Calculated properties

Q: What does SevenNet-0 (machine-learned potential) give for P6Ta5 (space group No. 193)?
A: The E_form is -0.8 eV/atom.

Q: What does PBE give for O8TaTi2Y (space group No. 119)?
A: The E_form is -3.0 eV/atom.

Task: estimate the LDA result for AlBP2 (space group P3m1) (remark: doubtful: it includes the strain energy of another functional's geometry).
Answer: E_form 0.0 eV/atom

Q: What does LDA give for GeHfO8SiSn (space group No. 2)?
A: The E_form is -2.7 eV/atom.

Task: estimate the LDA result for a sheet of VNbS4.
Answer: E_form -1.1 eV/atom

Task: estimate the PBE+D3(BJ) result for Cl2Li2N2NbTa (space group No. 187).
Answer: E_form -1.0 eV/atom

Q: What does optB88-vdW give for ScTaB4 (space group Pmmm) (remark: doubtful: it includes the strain energy of another functional's geometry)?
A: The E_form is -0.9 eV/atom.

Q: What does PBE give for Cs4SnPI3 (space group P-6m2)?
A: The E_form is -1.1 eV/atom.

Task: estimate the revTPSS result for Al4TaTi (space group No. 38) (remark: doubtful: it includes the strain energy of another functional's geometry).
Answer: E_form -0.3 eV/atom

Q: What does PET-OMAD-S (machine-learned potential) give for InGaAl2N4 (space group Aem2)?
A: The E_form is -0.9 eV/atom.

Q: What does SevenNet-l3i5 (machine-learned potential) give for GaGe2InTe5 (space group No. 156) (remark: doubtful: it includes the strain energy of another functional's geometry)?
A: The E_form is -0.2 eV/atom.

Task: estimate the PBEsol result for COZr2 (space group No. 194).
Answer: E_form -1.9 eV/atom

Task: estimate the r2SCAN result for CuGe2 (space group No. 69) (remark: doubtful: it includes the strain energy of another functional's geometry).
Answer: E_form 0.3 eV/atom

Task: estimate the LDA result for AgCuPdGe (space group F-43m) (remark: doubtful: it includes the strain energy of another functional's geometry).
Answer: E_form -0.1 eV/atom

Task: estimate the MACE-MPA-0 (machine-learned potential) result for NbRu2Ti (space group No. 123).
Answer: E_form -0.5 eV/atom

Task: estimate the PBEsol result for O5SnW (space group No. 6).
Answer: E_form -1.8 eV/atom

Q: What does PBEsol give for As2In5P3 (space group No. 119) (remark: doubtful: it includes the strain energy of another functional's geometry)?
A: The E_form is -0.2 eV/atom.

Task: estimate the PBEsol result for Cu3Pd3Si2 (space group No. 47).
Answer: E_form -0.3 eV/atom

Task: estimate the RPBE result for InNaO (space group No. 123).
Answer: E_form -0.9 eV/atom

Task: estimate the PBEsol result for CaCu5-type LaCo5 (space group P6/mmm).
Answer: E_form 0.0 eV/atom

Q: What does PBE give for P4As (space group I4/mmm)?
A: The E_form is 0.4 eV/atom.

Task: estimate the PBE result for AlAs4GaIn2 (space group No. 6).
Answer: E_form -0.3 eV/atom

Task: estimate the WC result for IrMnO4 (space group Cmmm) (remark: not the ground state; doubtful: it includes the strain energy of another functional's geometry).
Answer: E_form -1.3 eV/atom

Q: What does r2SCAN give for Mg2Zn3S3Se2 (space group R3m) (remark: doubtful: it includes the strain energy of another functional's geometry)?
A: The E_form is -1.2 eV/atom.

Task: estimate the LDA result for Cd4HgMg3Se8 (space group No. 6).
Answer: E_form -0.8 eV/atom

Task: estimate the PET-OMat-S (machine-learned potential) result for Ag3Ge2Zn3 (space group No. 25).
Answer: E_form 0.1 eV/atom

Task: estimate the PET-OMAD-S (machine-learned potential) result for HfSi3C4 (space group P3m1).
Answer: E_form -0.1 eV/atom

Q: What does PBE give for HfW3Si8 (space group Cmmm) (remark: doubtful: it includes the strain energy of another functional's geometry)?
A: The E_form is -0.3 eV/atom.

Q: What does r2SCAN give for InPPt5 (space group No. 123) (remark: doubtful: it includes the strain energy of another functional's geometry)?
A: The E_form is -0.5 eV/atom.

Task: estimate the PBEsol result for Ag2HgI4 (space group No. 82).
Answer: E_form -0.4 eV/atom

Q: What does PBEsol give for CdLiPtSn (space group No. 216)?
A: The E_form is -0.5 eV/atom.

Q: What does SevenNet-l3i5 (machine-learned potential) give for IrNa4O6Ru (space group No. 5)?
A: The E_form is -1.3 eV/atom.